Computed values

formula, symmetry, system, theory, result
PdP2O6, "Pmna, No. 53", -, r²SCAN, frequency of the strongest IR mode 1020 cm^-1; highest infrared intensity among the vibrational modes 2631 km/mol; total intensity of the IR-active modes 7475 km/mol; frequency of the highest polar LO mode 1293 cm^-1
hexagonal La2O2S, P-3m1, electrons, HSE06 + SOC, (S²σ/τ)_max at room temperature 12 ×10¹⁰ W/(m K² s); (S²σ/τ)_max at T = 600 K 34 ×10¹⁰ W/(m K² s); (S²σ/τ)_max at T = 900 K 52 ×10¹⁰ W/(m K² s)